Within r²SCAN ΔSCF on r²SCAN+rVV10 geometries, a C atom (bonded to 3 H and C) of intact adsorbed EtSH on bare NiSi (010) substrate (Pnma axes, b < a, c) (coverage 0.89 × 10¹⁴ cm⁻²) (remark: not checked against measurements; the thin slab distorts; the surface is metastable, as it has a lower form; at best metastable, as a reacted form is lower; the hole is probably overscreened in this small cell) is found to have a core-level C 1s binding-energy shift (relative to C bonded to 3 H and C in gaseous EtSH, after adding the adsorbate-free surface's work function) of -1.02 eV and a final-state (screening) part of the C 1s shift (relative to C bonded to 3 H and C in gaseous EtSH, after adding the adsorbate-free surface's work function) of -1.86 eV. Within HSE06 ΔSCF on r²SCAN+rVV10 geometries, a C atom (bonded to 3 H and Al; one of 2 alike) of intact adsorbed AlMe2(OiPr) on (0001) surface of α-quartz (SiO₂) with 9.7 geminal silanol groups per nm² (coverage 0.70 × 10¹⁴ cm⁻²) (remark: not checked against measurements) is found to have a core-level C 1s binding-energy shift (relative to C bonded to 3 H and Al in gaseous AlMe2(OiPr)) of -0.98 eV.